## HfTi2CN2 (P3m1, trigonal), on the lattice of HfZr2CN2
optB88-vdW results
mean density of states in a window of roughly ±0.2 eV centred on EF: 0.435 states/eV per atom

## BaHg (Pm-3m, cubic), +1% biaxial strain in the (001) plane
optB86b-vdW results
mean density of states in a window of roughly ±0.2 eV centred on EF: 0.707 states/eV per atom
mean carrier speed at the Fermi energy: 6.619 10⁵ m/s
elastic strain energy: 1.014 meV per atom
mean in-plane normal stress in the tension-positive convention: 0.550 GPa

## niccolite (nickel monoarsenide), +2% biaxial strain in the (10-10) plane
PW91 results
mean density of states in a window of roughly ±0.2 eV centred on EF: 0.550 states/eV per atom
mean carrier speed at the Fermi energy: 5.551 10⁵ m/s

## Nb2MoWS8, two-dimensional (2D) nanosheet
revPBE results
mean density of states in a window of roughly ±0.2 eV centred on EF: 0.465 states/eV per atom

## Sr4In2PN (Amm2, orthorhombic)
r2SCAN+D3(BJ) results
remark: doubtful: the average over energy may be far from the value at the Fermi level itself, and can even change the other way
mean density of states in a window of roughly ±0.2 eV centred on EF: 0.453 states/eV per atom

## A15 V3Ge
DFT (PBE) results
mean density of states in a window of roughly ±0.2 eV centred on EF: 1.491 states/eV per atom

## ordered Hf0.5Ti0.5Ge (Pmma, orthorhombic), +1.5% biaxial strain in the (001) plane, other dimensions held
LAK results
mean density of states in a window of roughly ±0.2 eV centred on EF: 0.453 states/eV per atom

## TaTi3Si4 (Pmmm), -1.6% uniaxial strain along [100]
DFT (PBE) results
mean density of states in a window of roughly ±0.2 eV centred on EF: 0.568 states/eV per atom

## rutile vanadium(IV) oxide, -1.5% uniaxial strain along [001]
DFT (PBEsol) results
mean density of states in a window of roughly ±0.2 eV centred on EF: 0.523 states/eV per atom
electron spin polarization in an energy window around EF: 69.92 %
largest atomic spin magnetic moment: 0.969 μ_B
elastic strain energy: 2.470 meV per atom
uniaxial stress (+ tensile, − compressive): -5.054 GPa

## Pt2SSe2Te (Pm, monoclinic), -3.6% biaxial strain in the (100) plane, other dimensions held
PBE+D3(BJ) results
mean density of states in a window of roughly ±0.2 eV centred on EF: 0.289 states/eV per atom
elastic strain energy: 44.21 meV per atom
mean in-plane normal stress in the tension-positive convention: -10.24 GPa

## Mo6AlSi (Pm-3)
DFT-LDA results
mean density of states in a window of roughly ±0.2 eV centred on EF: 0.483 states/eV per atom

## fcc nickel
r2SCAN meta-GGA results
mean density of states in a window of roughly ±0.2 eV centred on EF: 1.291 states/eV per atom
mean carrier speed at the Fermi energy: 3.420 10⁵ m/s
electron spin polarization in an energy window around EF: -77.49 %
G_Hill: 106.5 GPa
Young's modulus (Voigt–Reuss–Hill average): 274.5 GPa
elastic constant C11: 307.7 GPa
experiment: shear modulus 80 GPa, Young's modulus 206 GPa (purity >98%), C11 246.5 GPa (fcc)